{"compound": "clean Si-Co-Si trilayer-terminated CoSi₂(111)", "system": "surface Co atom (bonded to 7 Si, and to Si of the adsorbate; 0.4 Å below the adsorbate-free surface's top heavy atom) beside intact adsorbed SiH2(NMe2)2, coverage = 0.91/nm2", "method": "RPBE ΔSCF on r²SCAN+rVV10 geometries", "remark": "its lab check passed, but had no case like this; partly dissociated, with a bond stretched by over 18%", "core-level Co 2p3/2 binding-energy shift (relative to the substrate's own line) [eV]": 0.09}